Computed values

[r2SCAN+rVV10] Cu15ISn16 in R-3m, rhombohedral: calculated density = 8.00 g/cc, formation energy ΔE_cp relative to the most competing phases = 35 meV/atom, cohesion energy = 3.72 eV/atom, DOS at E_F = 0.33 per eV per atom
[r2SCAN+U] Ca3O4V in I4/mmm, tetragonal: calculated density = 3.83 g/cc, formation energy ΔE_cp relative to the most competing phases = 52 meV/atom
[r2SCAN meta-GGA] Na2CrO3 in Cc: calculated density = 3.15 g/cc, formation energy ΔE_cp relative to the most competing phases = 92 meV/atom, cohesion energy = 4.36 eV/atom
[r2SCAN meta-GGA] Ba2GeOs2Sc4Sn in Pmma, orthorhombic: calculated density = 6.70 g/cc, formation energy ΔE_cp relative to the most competing phases = 6 meV/atom, cohesion energy = 5.03 eV/atom, DOS at E_F = 0.06 per eV per atom
[r2SCAN meta-GGA] AlBeFe in C2, monoclinic: calculated density = 4.56 g/cc, cohesion energy = 4.10 eV/atom, DOS at E_F = 0.373 per eV per atom
[r2SCAN meta-GGA] Cu2LiNbS4 in P3_1, trigonal: calculated density = 3.32 g/cc, formation energy ΔE_cp relative to the most competing phases = 24 meV/atom, cohesion energy = 4.34 eV/atom
[r2SCAN meta-GGA] SnTa2W9 in I4/mmm, tetragonal: calculated density = 17.39 g/cc, formation energy ΔE_cp relative to the most competing phases = 47 meV/atom, cohesion energy = 7.60 eV/atom, DOS at E_F = 0.32 per eV per atom
[DFT (PBEsol)] Ti2Ge2N in P63/mmc: calculated density = 6.20 g/cc, formation energy ΔE_cp relative to the most competing phases = 66 meV/atom, DOS at E_F = 0.59 per eV per atom